Compound & Space group & Case & Method & Remark & Result \\
\hline
hydroxylated α-Al2O3(0001), with 15.3 bridging OH per nm² & - & band of the skeletal bend at C bonded to O and Ru (mixed with the skeletal bend at Ru bonded to six C and O; the highest in wavenumber of 3 such; one mode per cell) at the reacting site after the step Ru(dmbd)(CO)3 → Ru(dmbd)(CO)2* + CO (dmbd = 2,3-dimethylbutadiene), 1.4 nm² cell & DFT (PBEsol) & not checked against measurements; the product may have lower forms & absolute IR intensity A per cell (E-field perpendicular to the surface) 10 km/mol \\
Al₃Ru₂ & I4/mmm, no. 139 & vacancy-assisted zinc migration, substitutional on the Ru site, paired with a Ru vacancy, chemical potentials limited by the elemental phases or spontaneous vacancy formation, competing compounds neglected & r2SCAN meta-GGA & this method missed its lab check; an upper bound; diffusion in real samples may be far faster & Ea for diffusion, equilibrium cv, Ru-rich 5.60 eV; Ea for diffusion, equilibrium cv, Al-rich 3.69 eV \\
C-type yttrium oxide & - & oxygen self-interstitial paired with germanium on the yttrium site, charge 0, spin 1/2, on the Y site with 6 O at a mean 2.28 Å, about C1 symmetry, nucleus: O with 4 Y at 2.24 to 2.38 Å and 1 O at 2.56 Å, 2.56 Å from the atom with the most spin & r2SCAN on HSE06 geometries & this charge is never the stable one & oxygen-17 quadrupole coupling constant (QCC) -1.43 MHz; atomic spin population (Voronoi partitioning) 0.049 electrons \\
OH-terminated α-cristobalite SiO₂(101) with 4.9 single Si-OH groups per nm² & - & gain peak (mostly the C-C stretch of CH3 bonded to C; the lower in wavenumber of 2 such) in the infrared difference spectrum (after less before, reacting groups only, field normal to the surface, 20 cm-1 line width) of the step O-H* + Hf(NEt2)4 → O-Hf(NEt2)3* + HNEt2, lateral cell size 1.6 nm² & r2SCAN+rVV10 & such values missed their lab check in r2SCAN+rVV10; the product may have lower forms & harmonic normal-mode frequency 1025 cm⁻¹ \\